At the BLYP level, monoclinic ordered W₀.₂₅Mo₀.₇₅N [P2/m] (+3% uniaxial strain parallel to [010]) shows a N(E) within ~0.2 eV of EF of 0.446 states/eV per atom.
According to PBEsol, tetragonal ordered Sr₀.₅Ba₀.₅RuO₃ [P4/mmm] has a N(E) within ~0.2 eV of EF of 0.520 states/eV per atom, a spin polarization near EF of 5.55 % and a maximum local spin moment of 1.148 μB.
According to PBE, hexagonal TiAl [P6̄m2] (at p = 8 GPa) has a N(E) within ~0.2 eV of EF of 1.161 states/eV per atom and a mean carrier speed at the Fermi energy of 3.088 10⁵ m/s.
At the PBEsol level, hexagonal Co₂PBr [P6̄m2] (remark: doubtful) shows a N(E) within ~0.2 eV of EF of 0.509 states/eV per atom.
According to PBEsol, ZrTaC2 [R-3m] has a N(E) within ~0.2 eV of EF of 0.284 states/eV per atom and a mean carrier speed at the Fermi energy of 7.244 10⁵ m/s.
According to PBE, NbPtTe4 [P2/m] has a N(E) within ~0.2 eV of EF of 0.616 states/eV per atom.
According to LDA, tetragonal RbLaIrO₄ [I4mm] (+2% equibiaxial strain in (100)) has a N(E) within ~0.2 eV of EF of 0.383 states/eV per atom.
At the PBE level, trigonal GaB₂Sb₃ [P3m1] shows a N(E) within ~0.2 eV of EF of 0.105 states/eV per atom.
According to PBE, orthorhombic MnFe₂ [Fmmm] (-1.5% equibiaxial strain in (001)) has a N(E) within ~0.2 eV of EF of 1.087 states/eV per atom, a mean carrier speed at the Fermi energy of 3.073 10⁵ m/s, a spin polarization near EF of 49.09 %, a maximum local spin moment of 2.226 μB, an E_strain of 8.178 meV per atom and a mean biaxial stress (tension positive) of -6.176 GPa.
According to vdW-DF-C09, hexagonal Ti₃Fe₃Sn₂ [P6̄m2] has a N(E) within ~0.2 eV of EF of 1.120 states/eV per atom, a spin polarization near EF of 1.73 % and a maximum local spin moment of 2.016 μB.
According to AM05, tetragonal BaNi₂GeSn [I4mm] has a N(E) within ~0.2 eV of EF of 0.677 states/eV per atom.
At the PBE+D3(BJ) level, rhombohedral GaSbTe₃ [R3m] shows a N(E) within ~0.2 eV of EF of 0.328 states/eV per atom.
According to LDA, orthorhombic ordered Si₂.₅Ge₀.₅C₂ [Imm2] (-1.5% equibiaxial strain in (001)) has a N(E) within ~0.2 eV of EF of 0.089 states/eV per atom.
According to r2SCAN, monoclinic TaNb₃VN₅ [Cm] (-1.2% equibiaxial strain in (001)) has a N(E) within ~0.2 eV of EF of 0.096 states/eV per atom, an E_strain of 7.066 meV per atom and a mean biaxial stress (tension positive) of -8.913 GPa.
At the PBEsol level, ZrV4N5 [Immm] (+2.4% uniaxial strain along [100]) shows a N(E) within ~0.2 eV of EF of 0.725 states/eV per atom and a uniaxial stress σ (positive in tension) of 7.992 GPa.
At the LDA level, orthorhombic ordered Zr₀.₇₅Ti₀.₂₅N [Pmmm] (-0.8% equibiaxial strain in (010)) shows a N(E) within ~0.2 eV of EF of 0.369 states/eV per atom.